{"formula": "ScBN₂", "sg": "P3m1, No. 156", "xc": "DFT-PBEsol", "highest Gamma-point phonon wavenumber of the calculated cell [1/cm]": 1064}